DFT results

At the r²SCAN level, Cr₃Mo₃C (Fd-3m) shows a D(EF) of 0.81 per eV per atom.

According to r²SCAN, In₃Sr₂Ge (Cm) has an ε′(633 nm) of 8.0 and an imaginary part of the dielectric constant at a wavelength of 633 nm of 25.

At the r²SCAN level, CuNiSeS (R3m) shows a magnitude of the Ni quadrupole coupling constant of 9.75 MHz, a highest NQR transition frequency for Ni of 4.98 MHz, an EFG tensor eigenvalue Vzz for Se of -1.52 ×10²¹ V/m², an electric field gradient asymmetry η at the selenium nucleus of 0.83, an EFG tensor eigenvalue Vzz for S of -0.51 ×10²¹ V/m² and an electric field gradient asymmetry η at the sulfur nucleus of 0.99.

According to r²SCAN, Bi₂GdO₄I (P4/mmm) has an effective hole mass parallel to the ab plane of 0.52 m₀.

According to r²SCAN, Bi₂PtRuZr₂ (I-42d) has an atomic volume of 22.4 Å^3/atom.

According to r2SCAN shifted to the HSE06 gap, Mg₇Si₈O₂₄ (C2/m) has a direct absorption onset at α = 1 μm⁻¹ of 5.70 eV, a calculated offset of the absorption onset above the band gap of 0.01 eV, a direct absorption onset at α = 10 μm⁻¹ of 8.95 eV, a direct contribution to the absorption coefficient at 589 nm of 0.00 per μm and a photovoltaic efficiency limit of a 0.5 μm film from direct optical transitions of 0.0 %.

According to r²SCAN, Ir₂Hf₃Sc (Pmc2₁) has a Sc 3d projected DOS at the Fermi level (states/eV per Sc atom) of 0.76, a Hf 5d projected DOS at the Fermi level (states/eV per Hf atom) of 0.78 and an Ir 5d projected DOS at the Fermi level (states/eV per Ir atom) of 0.21.

At the r²SCAN level, In₂ScS₄ (Imma) shows an interband imaginary permittivity ε″ at 0.5 eV of 12, an interband imaginary permittivity ε″ at 0.75 eV of 5.8, an interband imaginary permittivity ε″ at 1 eV of 1.6, an interband imaginary permittivity ε″ at 1.25 eV of 2.8, an interband imaginary permittivity ε″ at 1.5 eV of 2.1 and an interband imaginary permittivity ε″ at 2 eV of 1.5.

At the r²SCAN level, Zn₆TiMg (P4/mmm) shows a titanium 3d occupation number per atom of 3.5, a centroid of the occupied Ti 3d PDOS (EF = 0) of -1.39 eV, a zinc 3d occupation number per atom of 10 and a centroid of the occupied Zn 3d PDOS (EF = 0) of -7.57 eV.

At the r2SCAN+U level, SrNi2Fe(PO4)3 (Imma) shows an avg. Bader vol. (Sr) of 17.9 Å³, an avg. Bader vol. (Ni) of 8.9 Å³, an avg. Bader vol. (Fe) of 7.5 Å³, an avg. Bader vol. (P) of 2.8 Å³ and an avg. Bader vol. (O) of 14.1 Å³.

According to r²SCAN, Zn₂IrBaGe (P4/mmm) has a germanium 4s occupation number per atom of 1.6, a centroid of the occupied Ge 4s PDOS (EF = 0) of -9.23 eV, a germanium 4p occupation number per atom of 3.4 and a centroid of the occupied Ge 4p PDOS (EF = 0) of -3.34 eV.

At the r²SCAN level, Al₄V₂Ca (I4/mmm) shows an atomic volume of 17.5 Å^3/atom.

According to r2SCAN+rVV10, C3H10N10O (P-1) has a K/G of 2.12, a longitudinal speed of sound of 4.21 km/s, a transverse elastic wave velocity vt of 2.27 km/s, a Debye-averaged speed of sound of 2.53 km/s, a Debye temperature of 369 K and a minimum phonon thermal conductivity of 1.2 W/m-K.

According to r²SCAN, Al₁₂AgY₄ (Im-3m) has a reflection dip wavelength λ_dip of 530 nm and a reflectance at the dip minimum of 58 %.

According to r²SCAN, Ba2Pt6SnB (R-3m) has a width of the energy range where the principal components of Re ε differ in sign of 0.00 eV and an absorptive part ε2 of the interband dielectric function averaged from 800 to 2500 nm of 36.

At the r2SCAN+rVV10 level, 1T-TiSeS shows a K/G of 1.46, a longitudinal speed of sound of 4.18 km/s, a transverse elastic wave velocity vt of 2.50 km/s, a Debye-averaged speed of sound of 2.77 km/s, a Debye temperature of 300 K and a minimum phonon thermal conductivity of 0.68 W/m-K.